At the PBEsol+DMFT level, the Be_{Sn} defect in Sn2Mn in I4/mcm (1 in 16) shows a largest lasting moment of a d shell in the paramagnet of 3.068 μB and a largest instantaneous moment of a d shell of 3.322 μB.
According to PBEsol+DMFT, NiFeAs in P-62m (remark: not the ground state) has a largest lasting moment of a d shell in the paramagnet of 1.332 μB and a largest instantaneous moment of a d shell of 2.104 μB.
At the PBEsol+DMFT level, the neutral V_{Ru} defect (8-fold site) in Al4CoRu3 in P4/mmm (32-atom cell) shows a largest lasting moment of a d shell in the paramagnet of 0.179 μB and a largest instantaneous moment of a d shell of 1.391 μB.
At the PBEsol+DMFT level, Ga substituting for Si in Co3Si in P63/mmc (1 in 6) shows a largest lasting moment of a d shell in the paramagnet of 0.408 μB and a largest instantaneous moment of a d shell of 1.475 μB.
According to PBEsol+DMFT, PdTiZr in P4/nmm has a largest lasting moment of a d shell in the paramagnet of 0.157 μB, a largest instantaneous moment of a d shell of 1.666 μB and a mass enhancement of the quasiparticles of 1.090.
At the PBEsol+DMFT level, the Ni_{Pt} defect (12-fold site) in Bi2Pt7CaP2 in I4/mmm (1 in 14) shows a largest lasting moment of a d shell in the paramagnet of 0.210 μB and a largest instantaneous moment of a d shell of 0.941 μB.
At the PBEsol+DMFT level, the Mn_{Al} defect in AlGaNP in Pmn21 (12.5% Mn) shows a largest lasting moment of a d shell in the paramagnet of 4.073 μB and a largest instantaneous moment of a d shell of 4.192 μB.
At the PBEsol+DMFT level, Fe substituting for Co (site 1 of 5) in Mn3Co5Ni2 in P4mm (20% Fe) (remark: not the ground state) shows a largest lasting moment of a d shell in the paramagnet of 2.213 μB and a largest instantaneous moment of a d shell of 2.821 μB.
At the PBEsol+DMFT level, NiPt6Cr in P4/mmm shows a largest lasting moment of a d shell in the paramagnet of 3.295 μB and a largest instantaneous moment of a d shell of 3.598 μB.
According to PBEsol+DMFT, the (010) PtPdRb2O4 surface in Amm2 (4.9 Å film) has a largest lasting moment of a d shell in the paramagnet of 0.059 μB, a largest instantaneous moment of a d shell of 0.905 μB and a mass enhancement of the quasiparticles of 1.008.
At the PBEsol+DMFT level, the neutral V_{Ni} defect (site 1 of 5) in GaNi14Ta in P4/mmm (32-atom cell) shows a largest lasting moment of a d shell in the paramagnet of 0.369 μB and a largest instantaneous moment of a d shell of 1.049 μB.
According to PBEsol+DMFT, Zn substituting for Ni (next to 4 Co and 8 Ni) in CoNi6Cu in P4/mmm (1 in 24) has a largest lasting moment of a d shell in the paramagnet of 1.306 μB and a largest instantaneous moment of a d shell of 1.747 μB.
At the PBEsol+DMFT level, the Au_{Ni} defect (site 3 of 4) in Ni4PdCo3 in R3m (25% Au) shows a largest lasting moment of a d shell in the paramagnet of 1.682 μB and a largest instantaneous moment of a d shell of 1.905 μB.
According to PBEsol+DMFT, Ir3Mn in Pm-3m has a largest lasting moment of a d shell in the paramagnet of 1.636 μB and a largest instantaneous moment of a d shell of 2.569 μB.
At the PBEsol+DMFT level, the In_{Cu} defect in Cu2MnMgS4 in I-42m (1 in 8) shows a largest lasting moment of a d shell in the paramagnet of 3.775 μB and a largest instantaneous moment of a d shell of 3.940 μB.
At the PBEsol+DMFT level, the neutral V_{Al} defect (site 3 of 3) in Al6Ni3Co2Ru in I4mm (24-atom cell) shows a largest lasting moment of a d shell in the paramagnet of 0.273 μB and a largest instantaneous moment of a d shell of 1.372 μB.
According to PBEsol+DMFT, 2H delafossite AlCuO2 has a largest lasting moment of a d shell in the paramagnet of 0.000 μB and a largest instantaneous moment of a d shell of 0.364 μB.
According to PBEsol+DMFT, V3N2 in R-3c has a largest lasting moment of a d shell in the paramagnet of 0.181 μB, a largest instantaneous moment of a d shell of 1.779 μB and a mass enhancement of the quasiparticles of 1.311.
According to PBEsol+DMFT, GaNi14W in P4/mmm has a largest lasting moment of a d shell in the paramagnet of 0.412 μB and a largest instantaneous moment of a d shell of 1.049 μB.
At the PBEsol+DMFT level, the (010) FeMnB2 surface in Amm2 (4.3 Å film) shows a largest lasting moment of a d shell in the paramagnet of 3.275 μB and a largest instantaneous moment of a d shell of 3.495 μB.
According to PBEsol+DMFT, ZnFe4Ti in F-43m has a largest lasting moment of a d shell in the paramagnet of 1.152 μB and a largest instantaneous moment of a d shell of 2.075 μB.
According to PBEsol+DMFT, Cs4CrS4 in I-42m has a largest lasting moment of a d shell in the paramagnet of 2.069 μB and a largest instantaneous moment of a d shell of 2.523 μB.
According to PBEsol+DMFT, the (110) NiPtFe4 surface in Pmmm (6.2 Å film) has a largest lasting moment of a d shell in the paramagnet of 2.610 μB and a largest instantaneous moment of a d shell of 2.818 μB.
At the PBEsol+DMFT level, the I_{Te} defect (3-fold site) in MnLaOTe2 in C2/m (1 in 12) (remark: not the ground state) shows a largest lasting moment of a d shell in the paramagnet of 4.441 μB and a largest instantaneous moment of a d shell of 4.489 μB.
At the PBEsol+DMFT level, Fe2RuOsP4 in Pm shows a largest lasting moment of a d shell in the paramagnet of 0.266 μB, a largest instantaneous moment of a d shell of 1.631 μB and a mass enhancement of the quasiparticles of 1.346.
According to PBEsol+DMFT, the Co_{Fe} defect (site 2 of 2) in SnTlFe2O6 in R3 (1 in 8) has a largest lasting moment of a d shell in the paramagnet of 4.748 μB and a largest instantaneous moment of a d shell of 4.772 μB.
According to PBEsol+DMFT, the Ru_{Pt} defect in Cu3Au-type Pt3Cr (1 in 24) has a largest lasting moment of a d shell in the paramagnet of 3.377 μB and a largest instantaneous moment of a d shell of 3.656 μB.
At the PBEsol+DMFT level, a (10-10)-cut slab of PdRhAs (about 11 Å thick (on the ordered crystal's own axes), with Cu for the outermost Pd) shows a largest lasting moment of a d shell in the paramagnet of 0.072 μB, a largest instantaneous moment of a d shell of 1.179 μB and a mass enhancement of the quasiparticles of 1.082.
At the PBEsol+DMFT level, FeGe2 in I4/mcm shows a largest lasting moment of a d shell in the paramagnet of 0.914 μB and a largest instantaneous moment of a d shell of 1.890 μB.
According to PBEsol+DMFT, Cl substituting for Se (site 2 of 3) in V2Sn2S5Se3 in Pm (1 in 6) has a largest lasting moment of a d shell in the paramagnet of 1.545 μB and a largest instantaneous moment of a d shell of 2.209 μB.
At the PBEsol+DMFT level, the In_{Al} defect in Al2AgCo in P-3m1 (1 in 18) shows a largest lasting moment of a d shell in the paramagnet of 0.385 μB and a largest instantaneous moment of a d shell of 1.388 μB.
At the PBEsol+DMFT level, Rb2NbCl4Br2 in I4/mmm shows a largest lasting moment of a d shell in the paramagnet of 0.923 μB and a largest instantaneous moment of a d shell of 1.619 μB.